{"formula": "Ni", "sg": "Fm-3m", "case": "pure shear stress on the (110) plane in the [001] direction", "xc": "PBEsol", "remark": "past the first instability in PBEsol", "length of the most stretched Ni–Ni bond at 32.4% shear strain [Å]": 2.861, "length of the most stretched Ni–Ni bond at 33.2% shear strain [Å]": 2.881, "length of the most stretched Ni–Ni bond at 35% shear strain [Å]": 2.934}